Calculated properties

Crystal  Symmetry  Functional  Result
MnPdIrO₆  P-31c  HSE06 hybrid DFT  sizes of the largest moments within atomic spheres (Mn) 3.92 μB; sizes of the largest moments within atomic spheres (Ir) 1.00 μB; sizes of the largest moments within atomic spheres (O) 0.17 μB; sizes of the largest moments within atomic spheres (Pd) 0.10 μB
CaLa₆Te₈  Fm-3m  HSE06 hybrid DFT  computed band gap with spin-orbit coupling 0.00 eV
Nb₄GeC₂  Cmcm  r2SCAN meta-GGA  reflectance (450 nm) 50 %; reflectance (550 nm) 55 %; reflectance (633 nm) 58 %; reflectance (650 nm) 58 %
PbNiMo₂O₈  P-3m1  r2SCAN+U  formation energy -1.76 eV per atom
Mg3Sc2UN6  C2/m  r2SCAN meta-GGA  electrons per atom (filled shells, N 2p) 4.3; band centre from the valence band top (filled shells, N 2p) -2.06 eV
PdPtZnAl  F-43m  r2SCAN meta-GGA  elastic constant (C11) 188 GPa; elastic constant (C12) 182 GPa; elastic constant (C44) 88.1 GPa
BiReO4  Cmcm  r2SCAN meta-GGA  unscreened plasma energy of free electrons 3.69 eV; least unscreened plasma energy over polarisations 0.63 eV; lowest plasmon 2.02 eV; width of clear window above plasmon 0.98 eV; plasmonic quality −ε1/ε2 at 633 nm 0.47; sunlight absorbed by an opaque piece 52 %
La3ScO6  Cmc21  r2SCAN meta-GGA  gap slope with pressure 1.5 meV/GPa; computed gap slope with log volume -0.17 eV; computed least direct gap slope with log volume 0.09 eV; hydrostatic bulk modulus 116 GPa
Pd2CuIn  Pmmn  r2SCAN meta-GGA  interband ε2 (0.5 eV) 29; interband ε2 (0.75 eV) 15; interband ε2 (1 eV) 10; interband ε2 (1.25 eV) 9.3; interband ε2 (1.5 eV) 11; interband ε2 (2 eV) 11
RbKGeSeS₂  C2/m  r2SCAN+rVV10  bulk over shear modulus 2.22; longitudinal sound speed 3.16 km/s; transverse sound speed 1.67 km/s; mean sound speed 1.87 km/s; Debye temperature 180 K; minimum lattice thermal conductivity 0.38 W/(m K)
La₄RuN  C2/m  r2SCAN+rVV10  states at the Fermi level 0.67 per eV per atom
CsCu₂SbCl₆  R-3  r2SCAN+rVV10  energy above hull 99 meV/atom; cohesive energy 3.07 eV/atom; density 3.14 g/cm³; formation energy with spin-orbit coupling -1.098 eV/atom